DFT results

| formula | theory | remark | reaction enthalpy at 298 K [kJ/mol] |
|---|---|---|---|
| gas-phase silyl group transfer between GaF3 and Si2H6 producing Ga(SiH3)F2 and SiH3F | r2SCAN-D4//ωB97X-D3(BJ) | not checked against measurements | -92.7 |